Calculated properties

| crystal | symmetry | case | functional | remark | result |
|---|---|---|---|---|---|
| SnH(CH3)3 + H2 → SnH2(CH3)2 + CH4 protolysis transition state in the gas phase | - | singlet reaction channel | ωB97X-D3(BJ) | - | Sn-C distance (breaking bond) 2.44 Å; Mayer bond order of the breaking Sn–C bond 0.47; interatomic distance of the H–H bond undergoing cleavage 1.15 Å; Mayer bond index of the cleaving H–H bond 0.38; bond-forming Sn···H distance 2.11 Å; forming-bond Sn-H Mayer BO 0.36 |
| clean platinum (111) surface | - | ordered monolayer of the carboxylic acid C8H8O2 (R-COOH → RCOO* + ½ H2, R = benzyl), coverage 4.28 molecules nm⁻², 2 per surface cell | rev-vdW-DF2 | this kind of calculation missed its lab check; such tilts were far too large | average inclination of the tails to the substrate normal 65.5 deg |
| hydroxylated m-HfO2(-111) surface (OH coverage: 2.3 nm⁻² terminal, 2.3 nm⁻² bridging) | - | band of the bend of CH bonded to two C and Ru (mixed with the C-C stretch of CH bonded to two C and Ru; the highest in wavenumber of 6 such; 2 modes per cell) at the reacting site after the step O-H* + RuCp2 → O-Ru(C5H5)* + CpH, 1.3 nm² supercell | rev-vdW-DF2 | not checked against measurements; the product may have lower forms | absolute IR intensity A per cell (E-field perpendicular to the surface) 0.2 km/mol |
| AlNi | Pm-3m, #221 | iridium at the nickel position | RPBE on r2SCAN geometries | not checked against measurements | heat of solution of iridium (references: bulk Ir and bulk Ni) -0.42 eV |
| decomposition of surface-bound SiHBr2 to surface-bound SiHBr and bromine adatom on W(110) | - | - | harmonic transition-state theory on RPBE//rev-vdW-DF2 | - | log10 kf(200 °C) in s⁻¹ 12.1; log10 kf(300 °C) in s⁻¹ 12.1; log10 kf(400 °C) in s⁻¹ 12.2; 300 °C reverse rate constant per site at unit coverages, log10(k/s⁻¹) 2.5 |
| B4 ZnO | - | silicon at the zinc position adjacent to magnesium at the zinc position, charge +2, Cs symmetry, local vibrational mode: the 2nd highest of 9 found about its light atoms | r²SCAN | further local modes may be missing | fraction of the mode's kinetic energy localized on the defect's Si atom 0.46; fractional contribution to the mode's kinetic energy from the largest contributor of 3 oxygen atoms 1.66 Å from the defect's silicon 0.23; KE(O)/KE(mode) for O at 1.66 Å from defect Si (2nd highest ratio of 3 such atoms) 0.15; proportion of the vibrational mode's kinetic energy carried by an O neighbour 1.66 Å away from the Si of the defect (3rd greatest share of 3 such neighbours) 0.10; squared amplitude of the normalised mass-weighted eigenvector on one O atom at a distance of 1.67 Å from the defect Si 0.04; vibration angle of the defect's Si atom with respect to the c-axis 70 deg |
| bare rutile SnO2(110) | - | surface O atom (bonded to H and 2 Sn; level with the adsorbate-free surface's top heavy atom) beside reacted hexafluoroacetylacetone (enol) (split into C5HF6O2 (on Sn) and H (on O)), coverage 0.78 per nm² | r2SCAN ΔSCF on r2SCAN+rVV10 geometries | its lab check passed, but had no case like this; other products may be lower | O 1s core-level binding energy (CLBE, from the surface's pre-adsorption vacuum level, aligned to one measured peak) 538.64 eV; O 1s relative binding energy (substrate line set to zero) 1.70 eV; ΔBE_initial(O 1s) vs. substrate peak 0.66 eV; final-state contribution to the O 1s core-level shift relative to the substrate peak 1.04 eV |
| H2O2* decomposition to 2 OH* on the acetylacetonate-covered Mo(110) surface (2.3 ligands/nm²) | - | 1.75 nm² cell, acac: acetylacetonate | harmonic transition-state theory on optB88-vdW//rev-vdW-DF2 | the same calculation in rev-vdW-DF2 missed its lab check on clean surfaces' barriers; the layer rearranges into a lower form than its reference; the layer has a lower arrangement that the search missed; no saddle, as the path falls straight to the products; may be too fast, as any rise to the separated fragments isn't counted; a reactant or product has no intact minimum | 300 °C reverse rate constant per site at unit coverages, log10(k/s⁻¹) -29.6 |
| gas-phase reaction between Ti(CH3)Cl3 and SiF2 yielding the insertion product Ti(SiClF2)(CH3)Cl2 | - | - | r2SCAN-D4//ωB97X-D3(BJ) | the same calculation in ωB97M-V missed its lab check on transition metals' reaction enthalpies | ΔrH(298 K) -51.0 kJ/mol |
| OH-covered a-Ta2O5 with 4.7 OH nm⁻² | - | reaction O-H* + O-Zr(C5H5)(NMe2)2* → (O)2Zr(C5H5)(NMe2)* + HNMe2 (later ligand exchange; following O-H* + ZrCp(NMe2)3 → O-Zr(C5H5)(NMe2)2* + HNMe2; the grafted Zr is bonded to one O of the surface; one surface proton has also moved), surface cell area 1.27 nm² | rev-vdW-DF2//r2SCAN+rVV10 | r2SCAN+rVV10 missed its lab check on barriers; a higher saddle may lie on the way; one patch of a glass that a learned potential made; the forward barrier counts from a state in which a bond has already changed; the saddle covers only a later part of the step; the saddle covers only part of the step; the saddle may be that of another motion; the starting surface has a lower form | energy barrier of the reverse surface reaction, from adsorbed products 0.64 eV |
| amorphous Al2O3 film on amorphous InGaZnO4 | - | O atom (bonded to 3 Al at 1.77 to 1.97 Å; 4.0 Å into the amorphous Al2O3 from the interface) in a stack | HSE06 ΔSCF | atoms' shifts narrowly missed their lab check; one small model of the interface | EB − ⟨EB⟩ for O 1s (average taken inside the amorphous Al2O3) 0.55 eV |
| hafnium volume diffusion in crystalline fcc rhodium | - | - | RPBE | the same calculation in r2SCAN missed its lab check | vacancy-mediated migration barrier of substitutional Hf on Rh sites, as an Hf–vacancy pair 1.71 eV |
| amorphous In-Zn-O with In:Zn = 1:2 | - | Zn atom (bonded to 4 O; to 5 O without the defect; 3.35 Å from the defect) at interstitial H (charge -1; as a hydroxyl; nearest metals Zn at 2.5 Å, Zn at 2.7 Å, In at 2.8 Å, Zn at 2.8 Å and In at 3.1 Å) | LAK on r2SCAN geometries | such values missed their lab check; a learned potential made the glass; it may ionize in a larger cell; metals trap two of the electrons, and in HSE06 such forms are almost never as stable as charge +1; includes a lasting rearrangement of the glass | zinc-67 quadrupolar coupling C_Q 25.3 MHz |
| (0001)-oriented β-Si3N4 covered by NH2 and NH species at respective areal densities of 6.0 and 6.0 per nm² | - | etch step (*N)2(*NH)SiCl + HCl(g) + H2O(g) → (*N)(*NH)SiCl2 + *NH + H2O(g) (HCl breaking the Si-N back bond (to *N), with H2O as the proton's relay), 1.50 nm² supercell | HSE06-D3(BJ)//r2SCAN+rVV10 | r2SCAN+rVV10 missed its lab check on barriers; a better way to the gas may need less; a higher saddle may lie on the way; a proton is already shared or passed in the adsorbed state | overall Ea (max. rise from any state to a later one, incl. desorption) 3.72 eV |
| GaInZnO4 | R3m, #160 | yttrium at the gallium position, ordered approximant, 1×10²⁶ neutral defects/m³ | r2SCAN + T-matrix and Boltzmann transport | this method missed its lab check; the real, disordered material conducts heat much less well | average phonon-defect scattering rate at 2 THz due to force-constant changes only 3.9 ns⁻¹ |
| clean Si(001)-2×1 | - | band of the antisymmetric N-H stretch of NH2 bonded to Ge (one mode per cell) at the reacting site after the step NH3(g) → NH2* + H* (at neighbouring atoms of two dimers in one row (bare Ge and bare Ge)), 2.4 nm² cell | rev-vdW-DF2 | not checked against measurements; the product may have lower forms | absolute IR intensity A per cell (E-field perpendicular to the surface) 2.2 km/mol |
| reaction Mo(cyclo[CCHCHCHCH])(Cp)* → Mo(Cp)* + cyclo[CCHCHCHCH]* on Si-terminated hexagonal MoSi2(10-11) | - | - | harmonic transition-state theory on optB88-vdW//rev-vdW-DF2 | the same calculation in rev-vdW-DF2 missed its lab check on barriers; the saddle has no imaginary mode on a rigid slab | log10 kf(200 °C) in s⁻¹ 9.4; log10 kf(300 °C) in s⁻¹ 10.0; log10 kf(400 °C) in s⁻¹ 10.4; 300 °C reverse rate constant per site at unit coverages, log10(k/s⁻¹) 7.0 |
| amorphous In-Ga-Zn oxide (In:Ga:Zn = 1:3:2) | - | Zn atom (bonded to 4 O; 3.74 Å from the defect) at interstitial H (charge -1; as a hydroxyl; nearest metals Ga at 2.3 Å, Zn at 2.4 Å, Zn at 2.7 Å, In at 2.8 Å and Ga at 2.8 Å) | LAK on r2SCAN geometries | such values missed their lab check; a learned potential made the glass; metals trap two of the electrons, and in HSE06 such forms are almost never as stable as charge +1; includes a lasting rearrangement of the glass; the sign means little, as η is near 1 | zinc-67 quadrupolar coupling C_Q 19.8 MHz |
| isolated In adatom on the bare InP(110) surface | - | adsorption only, no surface reaction | PBEsol | the same calculation in r2SCAN+rVV10 missed its lab check | energy gain on adsorption of an isolated atom, E(slab) + E(free atom) − E(adatom/slab) 2.13 eV |
| cubic Y2O3 | Ia-3, #206 | palladium interstitial migration, path: the lowest for long-range travel, charge 0 | HSE06 | a rival form or path lies close; not checked against measurements | lowest eigenvalue of the saddle-point elastic dipole tensor relative to the orientation-averaged ground state (positive for lattice expansion) -7.4 eV; ΔP2 (ΔP1 ≤ ΔP2 ≤ ΔP3), principal values of the saddle-point elastic dipole minus the orientation-averaged ground-state dipole, positive = expansive -2.5 eV; maximum eigenvalue of the elastic dipole difference P_saddle − ⟨Pgs⟩, with ⟨ ⟩ the average over orientations (positive = expansive) -0.8 eV |
| A-La2O3 | - | vacant oxygen site adjacent to silicon at the lanthanum position, charge +3, on the O site with 6 La at 2.73 Å and the O site with 4 La at 2.37 to 2.45 Å, atom: O with 1 Si at 1.66 Å and 3 La at 2.57 to 3.16 Å, 1.7 Å from the defect | r²SCAN | - | ground-state q_Bader(O) -1.57 e; Bader charge difference Δq of O (defective minus pristine crystal) -0.21 e |
| TeH + NiPr2 dissociation channel of the isolated TeH(NiPr2) molecule | - | - | ωB97M-V//ωB97X-D3(BJ) | not checked against measurements | bond strength (BDE, 0 K) 1.58 eV |
| unsupported 6-cation-layer slab model of the rutile (P42/mnm) TiO2 (110) surface | - | bare 2×1 supercell of 38 Å² with 1 Si substituting for Ti, dopants in the surface cation layer | LDA on r2SCAN+rVV10 geometries | the same calculation in r2SCAN+rVV10 missed its lab check | E_seg(Si) relative to a mid-film site (negative means segregation is preferred) -0.038 eV per Si |
| a-InGaZnO (In:Ga:Zn = 4:1:1) | - | O atom (bonded to 4 In; 2.75 Å from the defect) at an O vacancy (charge 0; the missing O was bonded to 4 In; nearest metals In at 1.6 Å, In at 1.9 Å, In at 2.0 Å, In at 2.7 Å and In at 3.6 Å) | LAK on r2SCAN geometries | such values missed their lab check; a learned potential made the glass | oxygen-17 quadrupolar coupling C_Q -2.86 MHz |
| a-InGaZnO (In:Ga:Zn = 2:1:2) | - | Ga atom (bonded to 4 O; 3.56 Å from the defect) at an O vacancy holding one H (charge +1; as H on metal; the missing O was bonded to 1 In, 1 Ga and 1 Zn; nearest metals Ga at 1.9 Å, Zn at 2.2 Å, Zn at 2.7 Å, In at 3.0 Å and Ga at 3.7 Å) | HSE06 on r2SCAN geometries | such values missed their lab check; a learned potential made the glass | quadrupole interaction constant C_Q of the ⁷¹Ga nucleus 16.6 MHz |
| GaAs | F-43m, #216 | Cu on Ga's site at the perfect screw dislocation, Burgers vector 1/2⟨110⟩, line along ⟨110⟩, core structure: glide set, reconstructed with a double period, one defect per 16.0 Å of line | r²SCAN | not checked against measurements | ε(0/-1) − E_VBM,bulk at the core 0.46 eV; ε(-1/-2) − E_VBM,bulk at the core 0.64 eV; +1/0 charge-state transition energy in the bulk crystal, away from the dislocation, referenced to the bulk valence band edge 0.01 eV; 0/-1 charge-state transition energy in the bulk crystal, away from the dislocation, referenced to the bulk valence band edge 0.12 eV; -1/-2 charge-state transition energy in the bulk crystal, away from the dislocation, referenced to the bulk valence band edge 0.40 eV |
| amorphous As2Se3 | - | reaction As-Se + H2 → As-H + H-Se of one molecule with one As-Se bond, at one 2.67 Å bond picked for a low transition state, with the attacked As bonded to 3 Se, and the leaving Se to 2 As at an angle of 108° to the bond | PBE0-D3(BJ) on r2SCAN+rVV10 geometries | barely checked against measurements; a learned potential made the glass; probably about 0.2 eV too low, to judge by coupled cluster on molecules | E(TS) − E(free molecule) − E(empty glass) 1.10 eV; ΔE‡ relative to the molecule's lowest minimum beside the bond 0.90 eV |
| (101) surface of α-cristobalite SiO2 with a single-silanol density of 4.9 nm⁻² | - | surface O atom (bonded to Si, and to Sb of the adsorbate; 0.4 Å below the adsorbate-free surface's top heavy atom) beside the adsorbed product of the step O-Sb(OEt)2* + Sb(SiMe3)3 → O-Sb(OEt)(Sb(SiMe3)2)* + SiMe3(OEt) (earlier: Sb(OEt)3 binds at O-H and loses OEt as EtOH), surface coverage 0.61 nm⁻² | r2SCAN+rVV10 | the product may have lower forms | internuclear distance of the oxygen-silicon bond 1.60 Å; O–Sb(ads) bond length 1.96 Å |
| Mn substituting for Al at the coincidence interface of NiAl(110) with Si-terminated 3C-SiC(111) | - | substituting for Al 3.1 Å from the interface plane, one solute atom per 1.16 nm², matched at 10:14 surface cells, rotated by 10.9°, SiC strained by 1.4% and -0.6% | r²SCAN | not checked against measurements; an idealized interface, with no sites tried inside the SiC | solute binding energy relative to a substitutional site in bulk NiAl, negative if bound -0.14 eV |
| [Ni(C2H3N3)2(H2O)4]2+ = [Ni(C2H2N3)(C2H3N3)(H2O)4]+ + H+ (aqueous) | - | ligand, in any protonation state: 1,2,4-triazole | ωB97M-V/C-PCM//B3LYP-D4 with no outer waters and a literature proton hydration energy | the same calculation in ωB97M-V/SMD missed its lab check | pK_a at 25 °C 4.2 |
| W substituting for Cu at the coincidence interface of Al-terminated θ-CuAl2(001) with two sheets of graphene | - | one solute atom per 1.08 nm², matched at 3:20 surface cells, rotated by 15°, graphene strained by 3.5% and -0.4% | RPBE+D4 | not checked against measurements; an idealized interface, with no sites tried inside the graphene; its dispersion energy is unsure; its electronic state is unsure | min E_seg vs. substitutional solute in bulk CuAl2 (E_seg < 0: segregation favored) -0.27 eV |
| TiRu | Pm-3m, #221 | dissolved K, chemical potentials bounded by the elemental phases or spontaneous vacancy formation, competing compounds not considered | RPBE on r2SCAN geometries | the same calculation in r2SCAN missed its lab check; may not be converged with the cell's size; this route is in doubt | equilibrium activation energy for diffusion by the Ti vacancy mechanism, relative to its most stable site (Ru-rich limit) 4.27 eV; equilibrium Ea for Ti-vacancy-assisted diffusion from the ground-state site, Ti-rich 6.38 eV |